SiC (polytype 4H, P63mc) with 7.6×10²⁰ cm⁻³ of Sb impurities at 1.56% occupancy of the Si sublattice (neutral dopant in a periodic supercell, hexagonal site with 4 C neighbors, undoped r2SCAN lattice parameters, 3m site symmetry, without SOC) was studied in r²SCAN (remark: not checked against measurements; another form is close in energy, and other methods may prefer it), where its E$_{F}$ relative to the CB edge (undoped host, rigid bands, equal number of added electrons) equals 0.290 eV and its density of states at the Fermi energy for a rigid-band model of the pristine host with equal electron density equals 5.7e+21 per eV per cm³.
the P-4m2 phase of Si$_{3}$Ge with 1.5×10²¹ phosphorus atoms per cubic centimeter filling 4.17% of the silicon lattice positions (ordered alloy, periodic array of neutral dopants, site beside 4 Si, at the undoped r2SCAN lattice, site symmetry -42m, no spin-orbit coupling) was studied in HSE06 on r²SCAN geometries (remark: not checked against measurements; another form is close in energy, and other methods may prefer it), where its E$_{F}$ relative to the CB edge (undoped host, rigid bands, equal number of added electrons) equals 0.540 eV and its density of states at the Fermi energy for a rigid-band model of the pristine host with equal electron density equals 6.8e+21 per eV per cm³.
SnO$_{2}$ (tetragonal, P42/mnm) with 2.08% F occupancy of the O site (1.1×10²¹ cm⁻³) (periodic charge-neutral doping, pristine r2SCAN lattice constants, SOC not included) was studied in TASK on r²SCAN geometries (remark: not checked against measurements), where its E$_{F}$ relative to the CB edge (undoped host, rigid bands, equal number of added electrons) equals 1.210 eV and its density of states at the Fermi energy for a rigid-band model of the pristine host with equal electron density equals 1.8e+21 per eV per cm³.
Within r²SCAN, As-doped Si$_{3}$Ge (P-4m2, 2.08% of Ge sites substituted, 2.5×10²⁰ cm⁻³) (ordered alloy supercell, periodic charge-neutral doping, pristine r2SCAN lattice constants, SOC not included) (remark: not checked against measurements) is found to have an E$_{F}$ relative to the CB edge (undoped host, rigid bands, equal number of added electrons) of 0.253 eV and a density of states at the Fermi energy for a rigid-band model of the pristine host with equal electron density of 2.5e+21 per eV per cm³.
SiGe (F-43m) at 6.25% Sb occupancy of the Si site (1.5×10²¹ Sb atoms per cm³) (ordered alloy supercell, periodic charge-neutral doping, pristine r2SCAN lattice constants, SOC not included) was studied in TASK on r²SCAN geometries (remark: not checked against measurements; the sampled k-points may miss some valleys), where its penetration of the Fermi level into the conduction band of the impurity-free host with as many electrons in a uniform positive background equals 0.376 eV.
heavily doped InP (F-43m) with 1.56% substitution of P by S ([S] = 3.1×10²⁰ cm⁻³) (periodically arranged neutral impurities, cell dimensions from r2SCAN+rVV10 for the undoped crystal, no spin-orbit interaction) was studied in r²SCAN (remark: not checked against measurements; the sampled k-points may miss some valleys), where its penetration of the Fermi level into the conduction band of the impurity-free host with as many electrons in a uniform positive background equals 0.819 eV.
Within HSE06 on r²SCAN geometries, SnO$_{2}$ (tetragonal, P42/mnm) with 3.12% Br occupancy of the O site (1.7×10²¹ cm⁻³) (periodic array of neutral dopants, at the undoped r2SCAN lattice, site symmetry m, no spin-orbit coupling) (remark: not checked against measurements; another form is close in energy, and other methods may prefer it) is found to have a penetration of the Fermi level into the conduction band of 1.626 eV.
β-Ga2O3 (C2/m) with Sn on 2.5% of the Ga sites (9.5×10²⁰ cm⁻³) (periodic array of neutral dopants, site beside 6 O, at the undoped r2SCAN lattice, no spin-orbit coupling) was studied in r²SCAN (remark: not checked against measurements), where its penetration of the Fermi level into the conduction band equals 1.034 eV.
Sb-substituted 4H-SiC (P63mc, 2.78% of C atoms replaced, dopant density 1.3×10²¹ cm⁻³) (neutral dopant in a periodic supercell, hexagonal site with 4 Si neighbors, undoped r2SCAN lattice parameters, 3m site symmetry, without SOC) was studied in r²SCAN (remark: not checked against measurements; another form is close in energy, and other methods may prefer it), where its E$_{F}$ relative to the CB edge (undoped host, rigid bands, equal number of added electrons) equals 0.378 eV and its density of states at the Fermi energy for a rigid-band model of the pristine host with equal electron density equals 7.7e+21 per eV per cm³.
Within r²SCAN, As-doped Si$_{3}$Ge (P-4m2, 3.12% of Ge sites substituted, 3.8×10²⁰ cm⁻³) (ordered alloy supercell, periodic charge-neutral doping, pristine r2SCAN lattice constants, SOC not included) (remark: not checked against measurements) is found to have an E$_{F}$ relative to the CB edge (undoped host, rigid bands, equal number of added electrons) of 0.299 eV and a density of states at the Fermi energy for a rigid-band model of the pristine host with equal electron density of 3.1e+21 per eV per cm³.
Within r²SCAN, Zr-doped In$_{2}$O$_{3}$ (Ia-3, 6.25% of In sites substituted, 1.9×10²¹ cm⁻³) (neutral impurity under periodic boundary conditions, site surrounded by 6 O, site-symmetry group 2, cell held at the undoped r2SCAN lattice, without spin-orbit coupling) (remark: not checked against measurements; another form is close in energy, and other methods may prefer it) is found to have a penetration of the Fermi level into the conduction band of the impurity-free host with as many electrons in a uniform positive background of 1.702 eV.
Within LAK on r²SCAN geometries, InGaZnO$_{4}$:Hf (R3m, 11.1% substitution on the In site, [Hf] = 1.4×10²¹ cm⁻³) (non-SOC calculation, crystal with distinct Ga and Zn layers, ordered array of charge-neutral dopants, local symmetry C$_{s}$, undoped lattice constants from r2SCAN) (remark: not checked against measurements; another form is close in energy, and other methods may prefer it) is found to have a penetration of the Fermi level into the conduction band of 1.260 eV.
Within r²SCAN, In$_{2}$O$_{3}$ (Ia-3) doped with germanium to 9.5×10²⁰ cm⁻³ (3.12% of the indium sites) (neutral impurity under periodic boundary conditions, site surrounded by 6 O, site-symmetry group -3, cell held at the undoped r2SCAN lattice, without spin-orbit coupling) (remark: not checked against measurements; another form is close in energy, and other methods may prefer it) is found to have a penetration of the Fermi level into the conduction band of 1.207 eV.
Within HSE06 on r²SCAN geometries, heavily doped SiGe (F-43m) with 1.56% substitution of Ge by Bi ([Bi] = 3.7×10²⁰ cm⁻³) (ordered alloy supercell, periodic charge-neutral doping, pristine r2SCAN lattice constants, SOC not included) (remark: not checked against measurements) is found to have an E$_{F}$ relative to the CB edge (undoped host, rigid bands, equal number of added electrons) of 0.155 eV and a density of states at the Fermi energy for a rigid-band model of the pristine host with equal electron density of 3.6e+21 per eV per cm³.
Within LAK on r²SCAN geometries, SnO$_{2}$ (tetragonal, P42/mnm) with 4.17% Sb occupancy of the Sn site (1.1×10²¹ cm⁻³) (periodic charge-neutral doping, pristine r2SCAN lattice constants, SOC not included) (remark: not checked against measurements) is found to have an E$_{F}$ relative to the CB edge (undoped host, rigid bands, equal number of added electrons) of 1.250 eV and a density of states at the Fermi energy for a rigid-band model of the pristine host with equal electron density of 1.8e+21 per eV per cm³.
W-doped SnO$_{2}$ (P42/mnm, 3.12% of Sn sites substituted, 8.6×10²⁰ cm⁻³) (periodic charge-neutral doping, pristine r2SCAN lattice constants, SOC not included) was studied in LAK on r²SCAN geometries (remark: not checked against measurements), where its E$_{F}$ relative to the CB edge (undoped host, rigid bands, equal number of added electrons) equals 1.074 eV and its density of states at the Fermi energy for a rigid-band model of the pristine host with equal electron density equals 1.5e+21 per eV per cm³.